First-principles data

With r2SCAN meta-GGA, we obtain for Sr$_3$HfTi$_2$O$_9$ in P4/mmm a mean atomic volume of 12.7 Å3/atom. Calculations on TiWGe in P-62m (under 6 GPa pressure) with DFT (PBE) yield a density of states within about 0.2 eV of the Fermi energy of 0.870 states/eV per atom. Calculations on FeCo$_3$ in Pmmm with PET-OMat-S (machine-learned potential) yield an E$_f$ of 0.02 eV/atom. Calculations on YScGa$_2$N$_4$ in P4/mmm with DFT-LDA (remark: doubtful) yield a density of states within about 0.2 eV of the Fermi energy of 0.071 states/eV per atom. Calculations on MgAl$_2$O$_4$ spinel in Fd-3m (-1.5% isotropic strain within the (001) plane) with DFT (PBE) yield a calculated bandgap energy of 5.48 eV. Calculations on MgGa$_5$P$_4$ in R3m with SevenNet-0 (machine-learned potential) yield a second-order elastic constant C$_{44}$ of 2.80 GPa and an isotropic Poisson ratio (VRH) of 0.410. With MEAM (force field), we obtain for MgAl$_2$ in Fd-3m (-0.75% isotropic strain within the (001) plane) a strain energy E$_s$ of 0.567 meV per atom and a ⟨σ$_∥$⟩ (tension positive) of -0.643 GPa. Calculations on InGaSe$_2$ in R3m with SevenNet-0+D3(BJ) (machine-learned potential) yield a Hill shear modulus of 13.99 GPa, a VRH Young's modulus of 36.45 GPa, a second-order elastic constant C$_{11}$ of 69.31 GPa, a second-order elastic constant C$_{12}$ of 29.24 GPa, a second-order elastic constant C$_{13}$ of 12.33 GPa and a second-order elastic constant C$_{33}$ of 44.27 GPa. With DFT (PBE), we obtain for Pb$_4$SnSe$_5$ in I4/mmm a Hill shear modulus of 28.64 GPa, a VRH Young's modulus of 71.46 GPa, a second-order elastic constant C$_{11}$ of 83.93 GPa, a second-order elastic constant C$_{12}$ of 46.77 GPa, a second-order elastic constant C$_{13}$ of 11.69 GPa and a second-order elastic constant C$_{33}$ of 116.3 GPa. With DFT (PBE), we obtain for ZrTaSi$_2$ in Pmm2 a crystal density of 8.039 g cm⁻³, a mean nearest-neighbour distance of 2.670 Å, an a-axis length of 3.745 Å, a cell length b of 3.804 Å, a lattice parameter c of 4.761 Å and a ⟨d⟩ from the Zr site to its 12 NNs of 2.915 Å. With DFT (PBE), we obtain for HfWCN in P3m1 a mean atomic volume of 11.3 Å3/atom. With DFT (PBEsol), we obtain for rock-salt HfC in Fm-3m (-3% isotropic strain within the (001) plane) a density of states within about 0.2 eV of the Fermi energy of 0.145 states/eV per atom, a strain energy E$_s$ of 46.67 meV per atom and a ⟨σ$_∥$⟩ (tension positive) of -21.86 GPa. Calculations on SrCaZr$_2$O$_6$ in Imm2 with r2SCAN meta-GGA (remark: doubtful) yield a directionally averaged hole effective mass (harmonic mean) of 2.192 m0. With MACE-MPA-0 (machine-learned potential), we obtain for Cd$_2$Zn$_2$S$_3$Se in P3m1 (+1% uniaxial strain parallel to [0001]) a strain energy E$_s$ of 0.635 meV per atom and a σ (uniaxial, tension positive) of 0.847 GPa. Calculations on ZrWSiN in R3m (under 15 GPa pressure) with DFT-LDA yield a density of states within about 0.2 eV of the Fermi energy of 0.571 states/eV per atom and a ⟨v$_F$⟩ of 3.865 10⁵ m/s. With DFT (PBE), we obtain for rock-salt InN in Fm-3m (on the lattice of HfN) a Θ$_D$ (elastic) of 557.0 K. When unstrained InN (P63mc) is measured, the Debye temperature is 660 K (calorimetric, fit over narrow temperature range, heat capacity Debye fit). Calculations on C15 LaIr$_2$ ([110] axis strained by +2.4%, remaining dimensions unchanged) with SevenNet-l3i5 (machine-learned potential) yield a strain energy E$_s$ of 7.868 meV per atom and a σ (uniaxial, tension positive) of 5.243 GPa. Calculations on Ca8ZnCdO10 in R-3m with MACE-MPA-0 (machine-learned potential) yield an E$_f$ of -2.73 eV/atom. With DFT (PBE), we obtain for SrC2-II in C2/c (-3% uniaxial strain along [001]) a distance from Sr to its farthest first-shell neighbor of 3.070 Å and an average Poisson strain of 1.261 %. With DFT (PBE), we obtain for GaAlAs$_2$ in Pmn2$_1$ a calculated minimum direct band gap of 0.918 eV. Calculations on TlSbS3 in Pnma with DFT (PBEsol) yield a density of states within about 0.4 eV of the Fermi energy of 0.315 states/eV per atom. With vdW-DF, we obtain for Li$_2$BiNbO$_6$ in R-3 an E$_f$ of -1.99 eV/atom. With SevenNet-l3i5 (machine-learned potential), we obtain for ZnCdSn2O6 in Cm a bulk elastic modulus of 56 GPa. With LAK, we obtain for Cs$_2$Cu$_2$Cl$_3$I$_3$ in Cm a magnetic moment per atom of 0.17 μB/atom.